DFT results

interstitial C near the interface of SiO2 on the polar faces of 4H-SiC, 3.3 Å into the amorphous SiO2 from interface 1, the Si face, (0001), of 4H-SiC against SiO2, bonded to 1 O + 1 Si at charge +2, bonded to 1 O + 2 Si at charge -2, Fermi level at the VBM of 4H-SiC, against graphite by HISS (remark: one site in one model; not checked against measurements) → E$_{form}$(q = +1) 3.87 eV
CH$_{2}$CH on C-precovered Ir(111) (3.9 C/nm²), 1.03 nm² cell by r²SCAN+rVV10//rev-vdW-DF2 (remark: the same calculation in rev-vdW-DF2 missed its lab check on clean surfaces; the search may have missed a lower arrangement of the layer) → E$_{f}$ (vs. CH$_{4}$(g), H$_{2}$(g)) 1.76 eV
CH$_{3}$CC on Cu(111) by RPBE//rev-vdW-DF2 (remark: the same calculation in rev-vdW-DF2 missed its lab check) → E$_{f}$ (vs. CH$_{4}$(g), H$_{2}$(g)) 4.96 eV
SiBrN(CH$_{3}$)$_{2}$* on Si-terminated t-WSi$_{2}$(112) by RPBE//rev-vdW-DF2 (remark: the same calculation in rev-vdW-DF2 missed its lab check) → formation energy against CH$_{4}$(g), NH$_{3}$(g), SiH$_{4}$(g), HBr(g) and H$_{2}$(g) 1.10 eV
CH$_{3}$N(CH)CHCH(O)N(CH$_{3}$)CH$_{3}$ on Co(0001) by RPBE//rev-vdW-DF2 (remark: the same calculation in rev-vdW-DF2 missed its lab check) → ΔE$_{f}$ [CH$_{4}$(g)/NH$_{3}$(g)/H$_{2}$O(g)/H$_{2}$(g) reference] 9.94 eV
a-InGaZnO (In:Ga:Zn = 5:1:3) with one O atom replaced by N, at an O site originally bonded to Zn at 1.90 Å, Zn at 2.10 Å, In at 2.11 Å, In at 2.15 Å, Fermi level at the conduction band minimum, against ½N2 and ½O2 by HSE06 hybrid DFT (remark: a learned potential made the glass; not checked against measurements, and a related check on crystals missed; one site in one model) → E$_{form}$, charge state +1 5.26 eV, E$_{form}$, charge state -1 4.09 eV
RuO(chd) adsorbed on Ru(10-15), chd: 1,3-cyclohexadiene by r²SCAN+rVV10//rev-vdW-DF2 (remark: the same calculation in rev-vdW-DF2 missed its lab check) → formation energy relative to Ru(s), CH$_{4}$(g), H$_{2}$O(g) and H$_{2}$(g) 4.01 eV
C2(ads) on NiSi(111) with Ni/Si termination by RPBE//rev-vdW-DF2 (remark: the same calculation in rev-vdW-DF2 missed its lab check) → E$_{f}$ (vs. CH$_{4}$(g), H$_{2}$(g)) 4.22 eV
CH2C(CH2)NCHC adsorbed on Si-terminated NiSi2(111) by optB88-vdW//rev-vdW-DF2 (remark: the same calculation in rev-vdW-DF2 missed its lab check) → formation energy w.r.t. CH$_{4}$(g) + NH$_{3}$(g) + H$_{2}$(g) 5.97 eV
(CH3)3CNH adsorbed on N-terminated ε-TaN(10-11) by rev-vdW-DF2 (remark: this method missed its lab check) → formation energy w.r.t. CH$_{4}$(g) + NH$_{3}$(g) + H$_{2}$(g) 0.51 eV
SiN(CH$_{3}$)$_{2}$* on Si-terminated TiSi(210) (cell axes b < c < a) by optB88-vdW//rev-vdW-DF2 (remark: the same calculation in rev-vdW-DF2 missed its lab check) → ΔE$_{f}$ [CH$_{4}$(g)/NH$_{3}$(g)/SiH$_{4}$(g)/H$_{2}$(g) reference] 0.72 eV
Al(CH3CH(CH3)O) adsorbed on Al-terminated γ-TiAl(110) by RPBE//rev-vdW-DF2 (remark: the same calculation in rev-vdW-DF2 missed its lab check) → formation energy relative to Al(s), CH$_{4}$(g), H$_{2}$O(g) and H$_{2}$(g) 1.46 eV
water molecule taken up intact or as two OH groups by an amorphous oxide of indium, gallium and zinc in the atomic ratio 3:2:1, at a site beside a void where it rests at charge 0 as two hydroxyls, with O bonded to Ga at 1.98 Å, In at 2.23 Å, In at 2.44 Å, and O bonded to Ga at 1.97 Å, In at 2.18 Å, Fermi level at the conduction band minimum, against water vapour by HSE06 (relaxed in HSE06) (remark: a learned potential made the glass; not checked against measurements, and a related check on crystals missed; without dispersion; one site in one model) → E$_{form}$, charge state 0 -1.03 eV
interstitial O in amorphous In-Ga-Zn-O with an In:Ga:Zn atomic ratio of 2:3:1, at a site where it rests at charge 0 as a peroxide ion, with O bonded to In at 2.13 Å, In at 2.19 Å, and O bonded to Ga at 2.00 Å, Zn at 2.01 Å, Fermi level at the conduction band minimum, against ½O2 by r2SCAN meta-GGA (remark: a learned potential made the glass; not checked against measurements, and a related check on crystals missed; a single hole may be bound too weakly; one site in one model) → E$_{form}$, charge state -1 0.63 eV
SiCl2F adsorbed on Si-terminated CoSi2(111) by optB88-vdW//rev-vdW-DF2 (remark: the same calculation in rev-vdW-DF2 missed its lab check) → ΔE$_{f}$ [HF(g)/SiH$_{4}$(g)/HCl(g)/H$_{2}$(g) reference] -3.97 eV
amorphous indium zinc oxide (In:Zn = 1:5) with self-trapped holes forming a peroxide defect of charge +2, on atoms within a few Å of an O site at the top of the valence band, originally bonded to Zn at 1.94 Å, Zn at 1.99 Å, Zn at 2.03 Å, Zn at 2.06 Å, Fermi level at the conduction band minimum, against the perfect film by HSE06 (relaxed in HSE06) (remark: a learned potential made the glass; not checked against measurements, and a related check on crystals missed; one site in one model; includes a lasting rearrangement of the glass) → E$_{form}$, charge state +2 3.24 eV